Simulation summary

formula & space group & case & functional & remark & result & measured \\
\hline
ScRh2Si & I4/mmm & (100) surface, 8.2 Å film & r²SCAN+SOC & doubtful: it includes the strain energy of another functional's geometry & surface energy σ 1.64 J m⁻² & - \\
AgAlSe$_{2}$ & P-4m2, tetragonal & cadmium substituting for silver, on 1 of 8 sublattice sites & DFT (PBEsol) & - & substitutional energy 0.48 eV & - \\
As$_{4}$Mg$_{2}$SiSn & I-4, tetragonal & - & DFT-LDA & - & E$_{form}$ -0.29 eV per atom & - \\
HfMg$_{2}$Pd$_{9}$ & P4/mmm, tetragonal & - & r²SCAN+SOC & - & DOS near E$_{F}$ (about ±0.4 eV) 0.746 states/eV per atom & - \\
O$_{9}$Pb$_{3}$Sc$_{4}$ & R-3m, rhombohedral & - & HSE06 hybrid DFT & - & calculated VBM–CBM gap 3.35 eV & - \\
rock-salt AgCl & - & tellurium substituting for chlorine, 6.25% Te-doped & DFT (PBEsol) & doubtful: the cells may differ in a second way, such as a distortion that only some of them made, so their differences needn't come from the stated change & cell length a 5.486 Å; mean dopant-site bond length (CN = 6) 2.735 Å; ΔV$_{atom}$/V$_{atom}$ 1.922 % & - \\
O$_{6}$Pd$_{2}$Zr & P-31m, trigonal & (11-20) face, 10.2-Å-thick slab & AM05 & doubtful: it includes the strain energy of another functional's geometry & surface energy σ 1.59 J m⁻² & - \\
BiGePd & C2/m, monoclinic & (100) face, 8.8-Å-thick slab & r²SCAN+rVV10 & - & DOS near E$_{F}$ (about ±0.2 eV) 0.357 states/eV per atom & - \\
Ga$_{3}$MgPt$_{3}$ & R-3, rhombohedral & (10-11) face, 11.0-Å-thick slab & HSE06 hybrid DFT & - & calculated VBM–CBM gap 0.00 eV & - \\
Cl$_{3}$SnTl & R3c, rhombohedral & neutral tin-on-thallium antisite defect, simulation box of 30 atoms & revM06 & - & calculated gap between the highest occupied and lowest unoccupied levels 2.481 eV; total spin moment per cell 1 μB; maximum local spin moment 0.352 μB & - \\
Cr$_{4}$S$_{8}$Sn & F-43m, cubic & (110) face, 10.6-Å-thick slab & DFT-LDA & - & electron work function 5.10 eV & - \\
CsLi$_{2}$Mo$_{2}$O$_{8}$Rb & P3, trigonal & - & DFT (PBEsol) & - & v$_{t}$ (polycrystal) 1.700 km/s; Debye temperature derived from elastic moduli 214.0 K & - \\
Co$_{2}$NiSi$_{5}$Ta & P3m1, trigonal & (11-20) face, 7.6-Å-thick slab & r2SCAN meta-GGA & - & DOS near E$_{F}$ (about ±0.2 eV) 0.452 states/eV per atom & - \\
TaSn3S4Se4 & P2/m & Br substituting for Se (next to 3 Sn), 1 in 8 & optB88-vdW & doubtful: it includes the strain energy of another functional's geometry & substitutional energy -0.80 eV & - \\
Se$_{3}$Tl$_{2}$Zr & P2$_{1}$/m, monoclinic & (010) face, 4.0-Å-thick slab & DFT (PBEsol) & - & ionization potential 5.50 eV & - \\
HfNbTa & P3m1, trigonal & neutral hafnium-on-niobium antisite defect, 27-atom supercell, elemental reference states & MACE-MPA-0 (machine-learned potential) & - & energy of formation 0.24 eV & - \\
GaInO$_{4}$Zn & R3m, rhombohedral & silver substituting for indium, on 1 of 4 sublattice sites & HSE06 hybrid DFT & - & cell length a 3.306 Å; c-axis length 25.81 Å; mean dopant-site bond length (CN = 6) 2.194 Å; ΔV$_{atom}$/V$_{atom}$ -0.202 % & - \\
IrSnZr & P-62c, hexagonal & - & r²SCAN+rVV10 & - & DOS near E$_{F}$ (about ±0.4 eV) 0.328 states/eV per atom & - \\
Cl$_{2}$Cs & I4/mmm, tetragonal & neutral vacancy on the chlorine sublattice (6-fold site), in the chlorine-rich limit, using a cell of 30 atoms & r²SCAN+D4 & - & energy of formation 1.12 eV & - \\
isokite (CaFMgO$_{4}$P) & - & neutral vacancy on the phosphorus sublattice, simulation box of 48 atoms & B1WC & - & calculated maximum bandgap in the neighbourhood of the Fermi energy 2.809 eV; calculated gap between the highest occupied and lowest unoccupied levels 2.098 eV; total spin moment per cell 1 μB; maximum local spin moment 0.518 μB & - \\
S$_{2}$Se$_{2}$TiZr & P2/m, monoclinic & - & HSE06+D3(BJ) & - & volume 20.8 Å³ per atom & - \\
HfN$_{4}$Ti$_{2}$Zr & P4/mmm, tetragonal & molybdenum substituting for titanium, on 1 of 8 sublattice sites & vdW-DF-C09 & doubtful: it includes the strain energy of another functional's geometry & substitutional energy 3.02 eV & - \\
ZnO & F-43m & P substituting for O, 1 in 16 & HSE12 & - & calculated maximum bandgap in the neighbourhood of the Fermi energy 1.520 eV; calculated gap between the highest occupied and lowest unoccupied levels 0.000 eV; total spin moment per cell 1 μB; maximum local spin moment 0.277 μB & undoped ZnO (zinc blende, F-43m): band gap 3.27 eV \\
CaO$_{6}$SeSi & P312, trigonal & - & HSE06 hybrid DFT & - & volume 11.0 Å³ per atom & - \\